Relaxed structures from a DFT study of SiH3SiH2SiH2 adsorbed on Si-terminated tetragonal WSi2(112) precovered with 14.5 F per nm²

They can include metastable forms and reference structures, such as a clean host or a free molecule. Learned potentials proposed many of the starting structures, and made any amorphous part.

A slab (F18H7Si63W24), relaxed in rev-vdW-DF2 with the first 48 atoms held:
112
Lattice="12.8777 0 0 -3.2607 9.6582 0 0 0 27.5" pbc="T T F"
Si 3.079 3.092 6
Si 9.518 3.092 6
Si -0.154 6.311 6
Si 6.285 6.311 6
Si 3.051 9.531 6
Si 9.49 9.531 6
Si 5.51 2.3 6.67
Si 11.949 2.3 6.67
Si 2.276 5.519 6.67
Si 8.715 5.519 6.67
Si -0.957 8.739 6.67
Si 5.482 8.739 6.67
W 1.479 1.485 7.322
W 7.918 1.485 7.322
W 4.685 4.705 7.322
W 11.124 4.705 7.322
W 1.451 7.924 7.322
W 7.89 7.924 7.322
Si 3.887 0.671 7.973
Si 10.326 0.671 7.973
Si 0.654 3.89 7.973
Si 7.093 3.89 7.973
Si 3.86 7.109 7.973
Si 10.299 7.109 7.973
Si 3.085 3.098 8.643
Si 9.524 3.098 8.643
Si -0.148 6.317 8.643
Si 6.29 6.317 8.643
Si 3.057 9.537 8.643
Si 9.496 9.537 8.643
W 5.493 2.283 9.294
W 11.932 2.283 9.294
W 2.26 5.503 9.294
W 8.699 5.503 9.294
W -0.973 8.722 9.294
W 5.465 8.722 9.294
Si 1.462 1.468 9.946
Si 7.901 1.468 9.946
Si 4.668 4.688 9.946
Si 11.107 4.688 9.946
Si 1.435 7.907 9.946
Si 7.874 7.907 9.946
Si 3.893 0.676 10.616
Si 10.332 0.676 10.616
Si 0.66 3.896 10.616
Si 7.099 3.896 10.616
Si 3.866 7.115 10.616
Si 10.304 7.115 10.616
W 6.278 6.3 11.203
W 3.034 9.528 11.246
W 9.476 9.514 11.221
W 3.085 3.081 11.289
W 9.505 3.107 11.269
W -0.145 6.302 11.315
Si 8.637 5.548 11.947
Si 5.501 2.295 11.981
Si 2.257 5.504 12.034
Si 5.512 8.643 12.024
Si 11.931 2.249 12.053
Si -1.05 8.694 12.106
Si 1.444 1.417 12.493
Si 4.748 4.71 12.516
Si 7.855 1.469 12.586
Si 11.123 4.718 12.568
Si 1.493 7.918 12.625
Si 7.921 8.039 12.694
W 3.913 7.066 13.134
W 3.968 0.696 13.19
W 10.24 0.751 13.15
W 0.685 3.939 13.243
W 7.177 3.942 13.159
W 10.234 7.019 13.175
Si 2.812 2.804 13.806
Si 3.131 9.415 13.822
Si 9.394 2.938 13.903
Si -0.354 6.335 13.967
Si 5.877 5.951 14.246
Si 8.624 5.56 14.592
Si 8.653 0.081 14.991
Si 5.088 1.979 15.007
F -0.219 2.7 15.027
Si 11.658 1.326 15.066
F 6.464 2.909 15.079
F 4.122 3.444 15.142
F -0.091 9.353 15.099
F 10.243 3.661 15.153
F 2.961 5.864 15.169
F 0.244 0.299 15.344
Si 9.645 8.128 15.288
Si 1.656 4.87 15.413
Si 0.467 7.866 15.687
F 5.707 5.604 15.836
F 8.106 8.253 15.801
F 5.437 8.433 15.94
F 2.015 8.201 15.966
F 8.263 1.196 16.106
F 4.988 1.467 16.508
F 2.046 3.739 16.488
F 0.883 5.812 16.528
F 11.237 1.407 16.603
F -2.551 7.859 16.706
H 8.047 3.768 17.032
Si 8.524 5.186 16.989
F -0.162 7.964 17.133
H 9.976 5.191 17.355
H 4.133 6.633 17.928
H 7.437 7.918 18.341
H 4.893 4.355 18.351
Si 7.288 6.45 18.552
Si 5.039 5.786 18.755
H 7.998 6.098 19.826
H 4.64 5.915 20.188

A slab (F18H7Si63W24), relaxed in rev-vdW-DF2 with the first 48 atoms held:
112
Lattice="12.8777 0 0 -3.2607 9.6582 0 0 0 27.5" pbc="T T F"
Si 3.079 3.092 6
Si 9.518 3.092 6
Si -0.154 6.311 6
Si 6.285 6.311 6
Si 3.051 9.531 6
Si 9.49 9.531 6
Si 5.51 2.3 6.67
Si 11.949 2.3 6.67
Si 2.276 5.519 6.67
Si 8.715 5.519 6.67
Si -0.957 8.739 6.67
Si 5.482 8.739 6.67
W 1.479 1.485 7.322
W 7.918 1.485 7.322
W 4.685 4.705 7.322
W 11.124 4.705 7.322
W 1.451 7.924 7.322
W 7.89 7.924 7.322
Si 3.887 0.671 7.973
Si 10.326 0.671 7.973
Si 0.654 3.89 7.973
Si 7.093 3.89 7.973
Si 3.86 7.109 7.973
Si 10.299 7.109 7.973
Si 3.085 3.098 8.643
Si 9.524 3.098 8.643
Si -0.148 6.317 8.643
Si 6.29 6.317 8.643
Si 3.057 9.537 8.643
Si 9.496 9.537 8.643
W 5.493 2.283 9.294
W 11.932 2.283 9.294
W 2.26 5.503 9.294
W 8.699 5.503 9.294
W -0.973 8.722 9.294
W 5.465 8.722 9.294
Si 1.462 1.468 9.946
Si 7.901 1.468 9.946
Si 4.668 4.688 9.946
Si 11.107 4.688 9.946
Si 1.435 7.907 9.946
Si 7.874 7.907 9.946
Si 3.893 0.676 10.616
Si 10.332 0.676 10.616
Si 0.66 3.896 10.616
Si 7.099 3.896 10.616
Si 3.866 7.115 10.616
Si 10.304 7.115 10.616
W 3.059 3.081 11.247
W 6.268 6.287 11.228
W 3.042 9.521 11.241
W 9.501 3.088 11.314
W -0.173 6.33 11.278
W 9.489 9.5 11.254
Si 11.964 2.2 12.037
Si 5.479 2.277 11.969
Si 2.251 5.505 11.979
Si 8.619 5.499 12.044
Si 5.455 8.645 12.04
Si -1.007 8.767 12.048
Si 11.08 4.689 12.476
Si 7.852 7.907 12.474
Si 7.824 1.44 12.606
Si 1.513 1.513 12.569
Si 4.662 4.671 12.55
Si 1.477 7.96 12.566
W 0.645 3.941 13.143
W 3.858 7.067 13.136
W 3.979 0.71 13.214
W 10.353 0.676 13.235
W 7.081 3.899 13.244
W 10.316 7.178 13.241
Si 3.09 3.027 13.796
Si -0.386 6.033 13.799
Si 3.101 9.409 13.825
Si 9.299 2.875 13.895
Si 8.78 8.849 14.417
Si 5.565 5.789 14.467
Si 8.597 0.138 14.988
F -0.346 3.135 15.022
F 2.776 6.275 15.039
Si 11.695 1.678 15.081
F 6.189 2.799 15.145
Si 2.108 4.714 15.053
Si 8.063 5.175 15.132
F 9.465 6.077 15.108
Si -1.244 8.162 15.107
F -0.45 9.617 15.129
F 10.07 3.644 15.156
F 0.297 0.848 15.269
F 0.24 7.271 15.312
Si 5.023 1.627 15.38
F 7.072 6.592 15.361
F 5.082 5.216 15.914
F 8.319 1.355 16.035
F 8.517 8.527 15.98
F 5.382 8.556 16.019
F 5.705 0.565 16.394
F 4.067 2.344 16.463
F 11.224 1.711 16.602
F 8.046 4.644 16.628
F -1.742 8.084 16.617
H -1.223 5.34 16.989
H 1.493 2.686 17.262
Si 1.689 4.166 17.302
H 1.083 8.157 17.895
H 2.917 4.515 18.075
Si -0.229 5.266 18.107
Si 0.396 7.363 18.956
H -0.807 4.402 19.182
H -0.782 8.119 19.469
H 1.357 7.121 20.072

A slab (F18H7Si63W24), relaxed in rev-vdW-DF2 with the first 48 atoms held:
112
Lattice="12.8777 0 0 -3.2607 9.6582 0 0 0 27.5" pbc="T T F"
Si 3.079 3.092 6
Si 9.518 3.092 6
Si -0.154 6.311 6
Si 6.285 6.311 6
Si 3.051 9.531 6
Si 9.49 9.531 6
Si 5.51 2.3 6.67
Si 11.949 2.3 6.67
Si 2.276 5.519 6.67
Si 8.715 5.519 6.67
Si -0.957 8.739 6.67
Si 5.482 8.739 6.67
W 1.479 1.485 7.322
W 7.918 1.485 7.322
W 4.685 4.705 7.322
W 11.124 4.705 7.322
W 1.451 7.924 7.322
W 7.89 7.924 7.322
Si 3.887 0.671 7.973
Si 10.326 0.671 7.973
Si 0.654 3.89 7.973
Si 7.093 3.89 7.973
Si 3.86 7.109 7.973
Si 10.299 7.109 7.973
Si 3.085 3.098 8.643
Si 9.524 3.098 8.643
Si -0.148 6.317 8.643
Si 6.29 6.317 8.643
Si 3.057 9.537 8.643
Si 9.496 9.537 8.643
W 5.493 2.283 9.294
W 11.932 2.283 9.294
W 2.26 5.503 9.294
W 8.699 5.503 9.294
W -0.973 8.722 9.294
W 5.465 8.722 9.294
Si 1.462 1.468 9.946
Si 7.901 1.468 9.946
Si 4.668 4.688 9.946
Si 11.107 4.688 9.946
Si 1.435 7.907 9.946
Si 7.874 7.907 9.946
Si 3.893 0.676 10.616
Si 10.332 0.676 10.616
Si 0.66 3.896 10.616
Si 7.099 3.896 10.616
Si 3.866 7.115 10.616
Si 10.304 7.115 10.616
W 3.071 3.069 11.197
W 9.495 3.076 11.202
W -0.197 6.297 11.211
W 6.272 6.296 11.235
W 3.051 9.528 11.246
W 9.487 9.522 11.242
Si 5.49 2.293 11.969
Si 11.978 2.271 12.029
Si 2.256 5.514 11.964
Si 8.649 5.515 12.025
Si -1 8.767 12.025
Si 5.467 8.671 12.056
Si 7.873 7.93 12.473
Si 1.534 1.518 12.565
Si 7.881 1.496 12.645
Si 4.635 4.634 12.616
Si 11.103 4.704 12.722
Si 1.435 7.889 12.719
W 3.871 7.067 13.141
W 3.997 0.716 13.202
W 7.11 3.924 13.225
W 0.717 3.958 13.193
W 10.301 7.213 13.216
W 10.378 0.751 13.251
Si 9.474 3.152 13.702
Si -0.194 6.347 13.73
Si 3.031 3.037 13.774
Si 3.135 9.433 13.805
Si 8.738 8.938 14.407
Si 5.638 5.835 14.454
Si 8.61 0.187 14.97
F -0.14 2.83 15.049
F 6.235 2.815 15.107
F 9.525 6.054 15.073
F 2.795 6.314 15.111
Si -1.517 8.546 15.099
F 0.026 9.198 15.101
Si 8.11 5.138 15.23
F 7.091 6.673 15.226
Si 11.289 2.001 15.293
Si 1.614 5.151 15.343
F 1.043 0.366 15.373
Si 5.049 1.659 15.353
F 10.484 3.295 15.932
F 5.185 5.251 15.907
F 8.587 8.497 15.955
F 5.405 8.577 15.97
F 8.354 1.369 16.058
F 0.573 5.966 16.284
F 5.744 0.608 16.367
F 4.094 2.394 16.408
F 2.253 4.201 16.454
F -1.537 7.851 16.53
F 11.601 1.272 16.677
Si 8.002 4.627 17.551
H 7.194 3.379 17.655
H 9.403 4.352 17.981
H 6.033 7.118 17.981
H 9.481 8.522 18.491
Si 7.073 6.415 18.782
Si 8.738 7.857 19.594
H 6.407 5.743 19.943
H 9.687 7.053 20.419
H 8.097 8.89 20.461

A slab (F18H7Si63W24), relaxed in rev-vdW-DF2 with the first 48 atoms held:
112
Lattice="12.8777 0 0 -3.2607 9.6582 0 0 0 27.5" pbc="T T F"
Si 3.079 3.092 6
Si 9.518 3.092 6
Si -0.154 6.311 6
Si 6.285 6.311 6
Si 3.051 9.531 6
Si 9.49 9.531 6
Si 5.51 2.3 6.67
Si 11.949 2.3 6.67
Si 2.276 5.519 6.67
Si 8.715 5.519 6.67
Si -0.957 8.739 6.67
Si 5.482 8.739 6.67
W 1.479 1.485 7.322
W 7.918 1.485 7.322
W 4.685 4.705 7.322
W 11.124 4.705 7.322
W 1.451 7.924 7.322
W 7.89 7.924 7.322
Si 3.887 0.671 7.973
Si 10.326 0.671 7.973
Si 0.654 3.89 7.973
Si 7.093 3.89 7.973
Si 3.86 7.109 7.973
Si 10.299 7.109 7.973
Si 3.085 3.098 8.643
Si 9.524 3.098 8.643
Si -0.148 6.317 8.643
Si 6.29 6.317 8.643
Si 3.057 9.537 8.643
Si 9.496 9.537 8.643
W 5.493 2.283 9.294
W 11.932 2.283 9.294
W 2.26 5.503 9.294
W 8.699 5.503 9.294
W -0.973 8.722 9.294
W 5.465 8.722 9.294
Si 1.462 1.468 9.946
Si 7.901 1.468 9.946
Si 4.668 4.688 9.946
Si 11.107 4.688 9.946
Si 1.435 7.907 9.946
Si 7.874 7.907 9.946
Si 3.893 0.676 10.616
Si 10.332 0.676 10.616
Si 0.66 3.896 10.616
Si 7.099 3.896 10.616
Si 3.866 7.115 10.616
Si 10.304 7.115 10.616
W -0.18 6.289 11.198
W 6.277 6.298 11.241
W 9.477 9.504 11.234
W 3.073 3.094 11.287
W 9.513 3.1 11.295
W 3.028 9.526 11.253
Si 11.928 2.241 12.047
Si 5.476 2.277 12.02
Si 2.254 5.533 11.956
Si 8.684 5.499 12.048
Si -1.014 8.705 12.041
Si 5.449 8.69 12.005
Si 1.438 1.424 12.494
Si 4.695 4.7 12.513
Si 11.154 4.755 12.546
Si 7.859 7.921 12.534
Si 7.835 1.458 12.599
Si 1.39 7.887 12.731
W 3.839 7.118 13.123
W 3.934 0.696 13.233
W 10.323 0.693 13.212
W 0.712 3.937 13.175
W 7.123 3.933 13.235
W 10.314 7.16 13.276
Si -0.168 6.276 13.727
Si 2.839 2.796 13.812
Si 5.981 6.168 13.847
Si 3.108 9.444 13.824
Si 9.315 2.909 13.861
Si 8.827 8.914 14.458
Si 8.577 0.152 14.982
F -0.215 3.033 15.003
F 10.27 3.656 15.032
Si 2.006 5.029 15.011
F 0.222 0.636 15.125
F 2.827 6.474 15.108
F -0.373 9.354 15.135
Si 11.55 1.737 15.164
F 3.509 4.148 15.152
F 9.292 6.012 15.215
F 5.975 2.83 15.275
Si 7.952 5.039 15.427
Si -1.311 7.992 15.418
Si 4.97 1.524 15.454
F 8.275 8.465 15.914
F 8.318 1.376 16.03
F 5.359 8.569 16.007
F 6.951 6.056 16.205
F -0.207 7.056 16.179
F 5.76 0.503 16.424
F 3.87 2.026 16.517
F 1.484 4.853 16.503
F 8.333 4.098 16.662
F -2.115 8.432 16.728
H -1.512 4.905 17.205
Si 11.323 1.744 17.525
H 10.148 0.913 17.908
H -0.3 1.045 17.945
Si 11.297 3.953 18.353
H 1.495 3.648 19.082
H 10.02 4.184 19.091
Si 0.283 4.195 19.758
H 0.51 5.627 20.109
H 0.04 3.416 21.008

A slab (F18Si60W24), relaxed in rev-vdW-DF2 with the first 48 atoms held:
102
Lattice="12.8777 0 0 -3.2607 9.6582 0 0 0 27.5" pbc="T T F"
Si 3.079 3.092 6
Si 9.518 3.092 6
Si -0.154 6.311 6
Si 6.285 6.311 6
Si 3.051 9.531 6
Si 9.49 9.531 6
Si 5.51 2.3 6.67
Si 11.949 2.3 6.67
Si 2.276 5.519 6.67
Si 8.715 5.519 6.67
Si -0.957 8.739 6.67
Si 5.482 8.739 6.67
W 1.479 1.485 7.322
W 7.918 1.485 7.322
W 4.685 4.705 7.322
W 11.124 4.705 7.322
W 1.451 7.924 7.322
W 7.89 7.924 7.322
Si 3.887 0.671 7.973
Si 10.326 0.671 7.973
Si 0.654 3.89 7.973
Si 7.093 3.89 7.973
Si 3.86 7.109 7.973
Si 10.299 7.109 7.973
Si 3.085 3.098 8.643
Si 9.524 3.098 8.643
Si -0.148 6.317 8.643
Si 6.29 6.317 8.643
Si 3.057 9.537 8.643
Si 9.496 9.537 8.643
W 5.493 2.283 9.294
W 11.932 2.283 9.294
W 2.26 5.503 9.294
W 8.699 5.503 9.294
W -0.973 8.722 9.294
W 5.465 8.722 9.294
Si 1.462 1.468 9.946
Si 7.901 1.468 9.946
Si 4.668 4.688 9.946
Si 11.107 4.688 9.946
Si 1.435 7.907 9.946
Si 7.874 7.907 9.946
Si 3.893 0.676 10.616
Si 10.332 0.676 10.616
Si 0.66 3.896 10.616
Si 7.099 3.896 10.616
Si 3.866 7.115 10.616
Si 10.304 7.115 10.616
W 3.06 3.077 11.226
W 6.271 6.287 11.23
W 3.041 9.521 11.237
W 9.489 9.501 11.247
W 9.501 3.09 11.314
W -0.172 6.328 11.267
Si 11.971 2.205 12.038
Si 5.473 2.281 11.97
Si 2.249 5.497 11.983
Si 5.46 8.638 12.044
Si 8.628 5.507 12.052
Si -1.009 8.773 12.054
Si 11.089 4.693 12.48
Si 7.873 7.915 12.489
Si 7.823 1.436 12.597
Si 1.523 1.521 12.56
Si 4.651 4.657 12.564
Si 1.459 7.974 12.574
W 0.663 3.911 13.128
W 3.962 0.733 13.209
W 10.347 0.675 13.228
W 7.085 3.898 13.24
W 3.85 7.072 13.15
W 10.34 7.18 13.252
Si 3.047 3.116 13.809
Si -0.354 6.003 13.795
Si 3.051 9.416 13.82
Si 9.296 2.874 13.889
Si 8.836 8.884 14.432
Si 5.57 5.773 14.463
Si 8.605 0.101 14.978
F -0.3 3.094 15.04
F 2.798 6.288 14.96
F 2.757 0.003 15.118
Si 11.656 1.696 15.077
F 6.163 2.816 15.14
F 10.098 3.636 15.142
Si 8.073 5.181 15.122
F 9.477 6.079 15.104
F 0.247 0.772 15.227
Si -1.178 8.142 15.171
F 7.073 6.594 15.324
Si 4.955 1.687 15.385
Si 2.062 4.751 15.377
F 0.295 7.385 15.461
F 5.093 5.229 15.917
F 8.29 1.303 16.025
F 5.375 8.503 15.988
F 8.492 8.509 15.966
F 5.628 0.613 16.388
F 3.997 2.419 16.453
F 11.21 1.694 16.601
F 8.051 4.65 16.614
F -1.779 8.082 16.64
